Computed values

Calculations on rhombohedral Ca₂SnBiO₆ (space group R3) with LDA (VWN) yield a D(E) averaged from about 0.2 eV below to about 0.2 eV above EF of 0.275 states/eV per atom.

Calculations on MnPtCoAl (space group F-43m) with LDA yield a D(E) averaged from about 0.2 eV below to about 0.2 eV above EF of 0.358 states/eV per atom, an average electron speed at the Fermi level of 5.091 10⁵ m/s, a spin polarization around the Fermi energy of 16.30 % and a maximum site-projected spin moment of 3.211 μB.

With HISS, we obtain for tetragonal SrRh₂SiGe (space group I4mm) a D(E) averaged from about 0.2 eV below to about 0.2 eV above EF of 0.197 states/eV per atom and an E − E(Cm) of -2.13 meV per atom.

Calculations on trigonal Ta₂HfSiC₄ (space group P3m1) (same cell size and shape as Ta₂TiSiC₄) with LDA yield a D(E) averaged from about 0.2 eV below to about 0.2 eV above EF of 0.431 states/eV per atom.

Calculations on tetragonal Cu₂In₂O₂SSe (space group P4mm) (same cell size and shape as Cu₂Bi₂O₂SSe) with HSE06+D3(BJ) yield a D(E) averaged from about 0.2 eV below to about 0.2 eV above EF of 0.120 states/eV per atom.

Calculations on cubic Rb₂NbBr₆ (space group Fm-3m) with AM05 yield a D(E) averaged from about 0.2 eV below to about 0.2 eV above EF of 1.092 states/eV per atom, a GH of 5.35 GPa, a modulus of elasticity (Hill average) of 13.67 GPa, an elastic tensor component C11 of 14.94 GPa, an elastic tensor component C12 of 7.85 GPa and an elastic tensor component C44 of 7.06 GPa.

With r2SCAN, we obtain for tetragonal La₂TbAg (space group I4/mmm) a D(E) averaged from about 0.2 eV below to about 0.2 eV above EF of 2.195 states/eV per atom, a spin polarization around the Fermi energy of -46.12 % and a maximum site-projected spin moment of 6.022 μB.

Calculations on tetragonal WAl₈ (space group I4/mmm) (+1% isotropic strain within the (001) plane) with LDA yield a D(E) averaged from about 0.2 eV below to about 0.2 eV above EF of 0.478 states/eV per atom, an energy difference ΔE with respect to the unstrained lattice of 1.690 meV per atom and an avg. in-plane stress (+ = tension) of 1.623 GPa.

Calculations on cubic Ni₃Ag (space group Pm-3m) with SCAN (remark: doubtful) yield a D(E) averaged from about 0.2 eV below to about 0.2 eV above EF of 1.020 states/eV per atom and an average electron speed at the Fermi level of 3.165 10⁵ m/s.

With AM05, we obtain for infinite-layer CaCoO₂ (space group P4/mmm) (pressure: 4 GPa) (remark: doubtful) a D(E) averaged from about 0.2 eV below to about 0.2 eV above EF of 0.777 states/eV per atom and an average electron speed at the Fermi level of 2.768 10⁵ m/s.

With LDA, we obtain for tetragonal Sc₃CoPt₂ (space group P4/mmm) (pressure: 4 GPa) a D(E) averaged from about 0.2 eV below to about 0.2 eV above EF of 0.650 states/eV per atom.

With HSE12s, we obtain for Co2ZrSi2 (space group I4/mmm) (-1% uniaxial strain along [100]) a D(E) averaged from about 0.2 eV below to about 0.2 eV above EF of 0.280 states/eV per atom.